tetragonal CuAl3As2Se2 in No. 115; DFT-r2SCAN; shear modulus: 37 GPa; Young's modulus (Y): 95 GPa
monoclinic CuMg(OH)4 in No. 15; r2SCAN+U+rVV10; average volume per atom: 9 Å³ per atom
hexagonal ordered MgSe0.5S0.5 in No. 187; r2SCAN+rVV10; bulk modulus B: 74 GPa
RbTh2(AsO4)3 in C2/c; DD-RSH-CAM with spin-orbit coupling; calculated DD-RSH-CAM direct–fundamental gap difference Eg,dir − Eg: 0.00 eV
LiMnS2 in C2/m; DFT-r2SCAN (remark: the magnetic order is undecided); maximum local magnetic moment: 3.60 μ_B; net magnetization: 0.00 T; abs(P(EF)): 0.00 %
orthorhombic MgSiAs2(110) in No. 33; DFT-r2SCAN (remark: may be polar); surface energy per unit area: 0.7 J/m²
orthorhombic ThMn7Pt23Au in No. 38; DFT-r2SCAN; shear modulus: 71 GPa; Young's modulus (Y): 193 GPa
normal spinel MgIn2S4; r2SCAN+rVV10; weighted surface energy γ̄ (Wulff shape): 0.71 J/m²; Wulff area fraction of the main facet family: 49 %; flatness of the minimum-surface-energy crystal shape: 1; elongation of the equilibrium morphology: 1; Wadell sphericity of the Wulff polyhedron: 0.97; formation energy of a 5 nm nanoparticle: -0.932 eV/atom
brownmillerite Sr2Fe2O5 in No. 46; DFT-r2SCAN; magnetic moment per atom: 0.0 μB per atom
orthorhombic Zn3TaN4 in No. 31; DFT-r2SCAN; shear modulus: 35 GPa; Young's modulus (Y): 97 GPa
cubic Tm8Ni3Pt21 in No. 225; DFT-r2SCAN (remark: 4f levels left out); calculated E_gap: 0.0 eV
monoclinic Ca2As2O7 in No. 5; DFT-r2SCAN; ΔHf: -2.3 eV/atom
CsAuTeSe2 in C2/m; r2SCAN+rVV10; magnetic moment per atom: 0.0 μB per atom
trigonal Ti5Ru4 in No. 164; DFT-r2SCAN; ΔHf: -0.7 eV/atom
RePt in P-6m2, (20-21) surface; DFT-r2SCAN; surface energy per unit area: 2.7 J/m²
tetragonal In3GaSe4S2 in No. 141; r2SCAN+rVV10; average volume per atom: 25 Å³ per atom
tetragonal Ta8InTe in No. 129; r2SCAN+rVV10; average volume per atom: 19 Å³ per atom
Ba2YO3 in P-3m1; r2SCAN+rVV10; bulk modulus B: 102 GPa
monoclinic V28O43 in No. 3; DFT-r2SCAN; shear modulus: 68 GPa; Young's modulus (Y): 178 GPa
orthorhombic Pt2Cd5 in No. 72; DFT-r2SCAN; magnetic moment per atom: 0.0 μB per atom
tetragonal Ba2SrLa2Al2O9 in No. 139; DFT-r2SCAN; ΔHf: -3.3 eV/atom
Tl2ZrTeO6 in R3, neutral O vacancy, O-rich; DFT-r2SCAN; formation enthalpy: 3.0 eV
hexagonal Si4O7Te in No. 190; DFT-r2SCAN (remark: with most of the surface rearranged); weighted surface energy γ̄ (Wulff shape): 0.82 J/m²; flatness of the minimum-surface-energy crystal shape: 1; elongation of the equilibrium morphology: 1.7; formation energy of a 5 nm nanoparticle: -2.451 eV/atom
Tm3Ni6Cu2 in Im-3m; DFT-r2SCAN (remark: 4f moments left out); magnetic moment per atom: 0.0 μB per atom